Calculated properties

We ran HSE06 ΔSCF on r2SCAN geometries on the In_Sn–Nb_Sn complex in rutile tin(IV) oxide (charge 0, atom: In with 6 O at 2.10 to 2.25 Å, part of the defect) (remark: such values missed their lab check, which had only other elements) and found that its core-level In 3d binding-energy shift (relative to In on Sn's site at charge -1) is 0.79 eV.